First-principles data

Calculations on La2W2O7 (I41/a) (transition: Curie) with HSE06 fit to orders, Monte Carlo yield a T_C from J_ij fitted to HSE06 energies of spin configurations of 151 K.
Calculations on Mn4Co8Si3B (210) (Pm-3m) with DFT (r2SCAN) yield a surface energy σ of 2.43 J/m2.